1. Ba2WF8 (C2/m): r2SCAN+U volume 18.4 Å³ per atom
2. AlVMoO7 (Pnma): r²SCAN (remark: without LO-TO splitting) highest zone-center phonon 1083 cm⁻¹